Simulation summary

hydroxylated α-Al₂O₃(0001) surface (15.3 bridging OH nm⁻²), reaction O-H* + O-SiH(NMe2)2* → (O)2SiH(NMe2)* + HNMe2 (later ligand exchange; following O-H* + SiH(NMe2)3 → O-SiH(NMe2)2* + HNMe2; the grafted Si is bonded to one O of the surface), A = 1.37 nm² per surface cell by rev-vdW-DF2//r²SCAN+rVV10 (remark: not checked against measurements) → energy change of reaction to the separated products at the most favorable site identified 0.12 eV
bare (111) slab of bixbyite-phase Y₂O₃, O atom (in CHO2; bonded to C, and to 2 Y of the surface) of reacted HCOOH (split into CHO2 (on Y) and H (on O)), adsorbed at an areal density of 0.52/nm² by HSE06 ΔSCF on r²SCAN+rVV10 geometries (remark: not checked against measurements; other products may be lower) → ΔBE(O 1s) vs. O bonded to C in HCOOH(g) -1.84 eV
B-Ta₂O₅, B_O center, site 8f (2 × Ta, mean bond length 1.92 Å) by r²SCAN (remark: the spin is unsure) → number of unpaired electrons per defect of charge +5 0.0, number of unpaired electrons per defect of charge +3 0.0, number of unpaired electrons per defect of charge 0 1, number of unpaired electrons per defect of charge -2 1, number of unpaired electrons per defect of charge -3 0.0, m_loc(B), q = -2, PAW-sphere projection 0.01 μB
hydroxyl-covered (0001) facet of hexagonal-phase La₂O₃ (10.0 OH/nm²), band of the bend of OH bonded to three La (mixed with the bend of OH bonded to two La; the 2nd highest in wavenumber of 3 such; 2 modes per cell) at the reacting site before the step O-H* + MoO2Cl2 → O-MoO2Cl* + HCl, in-plane cell area of 1.2 nm² by PBEsol (remark: not checked against measurements; one of several forms of this termination) → infrared band strength per cell for out-of-plane polarisation 49 km/mol
amorphous Ga-Zn mixed oxide with a molar Ga-to-Zn ratio of 1:1, Ga atom (bonded to 4 O at 1.81 to 1.92 Å) (the 3rd highest in coupling of 6 such), quenched structure 3, no defects by r²SCAN (remark: such values missed their lab check; a learned potential made the glass) → ⁷¹Ga quadrupolar coupling constant C_Q -12.3 MHz, ηQ 0.76
H at an interstitial site in amorphous In-Sn-Zn oxide (In:Sn:Zn = 1:1:1 at. ratio), +1 charge state, OH with O bonded to Zn (1.98 Å) and In×2 (2.16/2.21 Å), d(H···O) = 1.46 Å to the next O by r²SCAN (remark: a learned potential made the glass; this method's wavenumbers just missed their lab check) → ν_O-H (harmonic) 2464 cm-1, O–H distance 1.030 Å, QB(H) 0.63 e
rs-ZnO with 25 cation% Li and 25 cation% Ga, zero external stress, random alloy modelled by one Zn₂₄Li₁₂Ga₁₂O₄₈ SQS by LDA (remark: not checked against measurements) → lattice parameter a 4.157 Å
a single Fe adatom at a close-packed step of Ta(110) by RPBE (remark: the same calculation in r2SCAN+rVV10 missed its lab check on metal adatoms) → ΔE_ads at the bottom of the step, from the free atom (negative for exothermic adsorption) -4.419 eV
TiBr₄* → TiBr₃* + Br* on Si-terminated C54-TiSi₂(111) with 5.9 I/nm² preadsorbed, in-plane cell area 1.36 nm² by rev-vdW-DF2 (remark: this method missed its lab check on clean surfaces' barriers; the layer has a lower arrangement that the search missed; the layer rearranges into a higher form than its reference, and a lower one may exist; only an estimate, as no saddle converged; it binds differently on the clean surface) → coverage-induced shift of the transition-state energy from its clean-surface value, both relative to the gas phase 0.58 eV
Si vacancy near the SiO₂/4H-SiC(112̄0) interface, 5.3 Å inside the 4H-SiC as measured from interface 1, site with 4 bonds to C by HSE06 (remark: one site in one model; shallow levels aren't counted; the defect moves or rebonds away from this site) → q(EF = E_VBM), 4H-SiC 2 e, q(EF = EC), 4H-SiC -3 e
amorphous Ga-Zn mixed oxide with a molar Ga-to-Zn ratio of 5:1, O atom (bonded to 3 Ga; 3.27 Å from the defect) at an O vacancy holding one H (charge -1; as H on metal; the missing O was bonded to 3 Ga; nearest metals Ga at 1.9 Å, Ga at 2.0 Å, Ga at 2.5 Å, Ga at 2.9 Å and Zn at 3.0 Å) by LAK on r²SCAN geometries (remark: such values missed their lab check; a learned potential made the glass; metals trap two of the electrons; includes a lasting rearrangement of the glass; the sign means little, as η is near 1) → nuclear quadrupole coupling constant C_Q of ¹⁷O 3.50 MHz
aqueous cleavage of the Si-P bond in Si(OH)₃-PH₂ (cluster model of phosphorus-doped silicon) by HF₂⁻, 3 additional explicit H₂O, etchant at 1 mol L⁻¹, alternative pathway (associative) rather than the lowest found by ωB97M-V/C-PCM//B3LYP-D4 (remark: this method missed its lab check) → activation free energy at 25 °C (largest rise from the reactants or any earlier minimum) 48.7 kJ mol⁻¹
a bilayer of BiTeBr (Te-Bi-Br from the bottom) midway between AbC AcB and AbC BaC stacking, sites lettered from the bottom, anions in capitals by rev-vdW-DF2 (remark: not checked against measurements) → potential step (top vacuum minus bottom vacuum) -1544.3 mV
the reaction acac* → CH3C(CH)O* + CH3CO* on Cu(111), acac: acetylacetonate by harmonic transition-state theory on r²SCAN+rVV10//rev-vdW-DF2 (remark: the same calculation in rev-vdW-DF2 missed its lab check on barriers) → log10 k_fwd (s⁻¹) at 200 °C -0.6
amorphous Si₃N₄ surface with 4.3 NH₂ and 4.3 NH groups per nm², O atom (in a molecule with no bond to the surface; bonded to C; accepting an H bond from O) of intact adsorbed hexafluoroacetylacetone (enol), adsorbed at an areal density of 0.86/nm² by r²SCAN+rVV10 (remark: one small patch, and a learned potential made the glass; the surface is metastable, as it has a lower form; at best metastable, as a reacted form is lower) → bonded O–C distance 1.24 Å, H-to-acceptor distance in the hydrogen bond received from oxygen 1.63 Å, height above the topmost non-hydrogen atom of the adsorbate-free surface 1.8 Å
ordered Ga₀.₇₅Al₀.₂₅P (P4̄3m), W_Ga center, ordered alloy by DD-RSH-CAM (remark: spin-orbit coupling matters here, and is left out; less sure for a partly filled d or f shell) → (1+/0) donor level above the valence band 1.29 eV, (1+/0) donor level below the conduction band 1.09 eV, (0/1−) acceptor level above the valence band 1.90 eV, (0/1−) acceptor level below the conduction band 0.48 eV
wurtzite AlN(0001) thin film sandwiched between TaC(110) electrodes under short-circuit conditions, single-domain film of 8 cation layers, sharp interfaces, rocksalt TaC electrodes strained to the film lattice by RPBE on r²SCAN+rVV10 geometries (remark: the same calculation in r2SCAN+rVV10 missed its lab check; an electrode reconstructed; includes any change in the interface's bonding) → change in the interfacial barrier EC − EF on ferroelectric switching (P away from minus toward the electrode) 0.08 eV
amorphous In-Ga-Zn oxide (In:Ga:Zn = 4:1:1), O atom (bonded to 4 In; to 3 In without the defect; 3.45 Å from the defect) at an O vacancy holding one H (charge -1; as H on metal; the missing O was bonded to 3 In; nearest metals In at 1.4 Å, In at 2.2 Å, In at 2.6 Å, In at 3.6 Å and Ga at 3.8 Å) by HSE06 on r²SCAN geometries (remark: such values missed their lab check; a learned potential made the glass; metals trap two of the electrons, and in HSE06 such forms are almost never as stable as charge +1; includes a lasting rearrangement of the glass) → nuclear quadrupole coupling constant C_Q of ¹⁷O 3.17 MHz
H₃O⁺-assisted hydrolysis of Si(OH)₃–CH₃ (a cluster mimicking low-k organosilica) at the Si–C bond in water, dissociative mechanism, 6 additional explicit waters, etchant concentration 1 mol/L by PBE0-D3(BJ)/SMD//B3LYP-D4 (remark: this method missed its lab check; no saddle was found, so a constrained structure stands in for it; probably too high, as the hydronium must stay beside the bond) → G(TS3) − G(separated reactants) at 25 °C for forming the Si–O bond with 3 H transfers 140.2 kJ mol⁻¹
unpassivated clean GaN(101̄0) surface, reaction N2H4(g) → NH2* + NH2* (dissociative adsorption; NH2 goes to the Ga atom and NH2 to the N atom) at two bonded surface atoms (bare Ga and bare N), A = 1.32 nm² per surface cell by r²SCAN+rVV10 (remark: not checked against measurements) → E_ads before reaction (negative = bound) -2.18 eV, E(product) − E(separated reactants) -2.03 eV
Ge-doped GaSb (F-43m, 6.25% of Ga sites substituted, 1.1×10²¹ cm⁻³), periodically arranged neutral impurities, cell dimensions from r2SCAN+rVV10 for the undoped crystal, no spin-orbit interaction by LAK on r²SCAN geometries (remark: the same calculation in HSE06 missed its lab check) → calculated energy gap change of the dopant-free host with an equal number of excess electrons in a homogeneous neutralizing background -0.008 eV
amorphous HfO2 with 6.7 OH per nm², C atom (bonded to O and 3 C) of intact adsorbed tBuOH, coverage 0.84 per nm² by HSE06 ΔSCF on r²SCAN+rVV10 geometries (remark: its lab check passed, but had no case like this; one small patch, and a learned potential made the glass) → binding energy Eb of the carbon 1s level with respect to the vacuum level of the surface without adsorbates (calibrated to one measured line) 292.00 eV
1 ML H(fcc)/Ru(0001), C atom (in C8H23N2Si; bonded to 3 H and C; 4.0 Å above the adsorbate-free surface's top heavy atom; one of 2 alike) of reacted SiH2(NEt2)2 (turned into C8H23N2Si (with H from the slab, on Ru)), adsorbed at an areal density of 0.63/nm² by PBEsol ΔSCF on r²SCAN+rVV10 geometries (remark: not checked against measurements; other products may be lower; the hole is probably overscreened in this small cell) → core-level C 1s binding-energy shift (relative to C bonded to 3 H and C in gaseous SiH2(NEt2)2, after adding the adsorbate-free surface's work function) 0.51 eV
hafnon (HfSiO₄), (Al_Si–Hᵢ) defect complex, most favourable atomic arrangement for each defect charge by HSEsol (remark: the pair may not be bound; not checked against measurements) → lowest principal value of the defect elastic dipole, q = -2, Fermi energy at the valence-band maximum (expansion positive) 6.8 eV, middle eigenvalue of the elastic dipole tensor, charge state -2, EF at the valence band maximum (positive for lattice expansion) 10.5 eV, largest eigenvalue of the defect force-dipole tensor at charge -2, with the Fermi level at the valence band edge (positive when the defect expands the lattice) 27.2 eV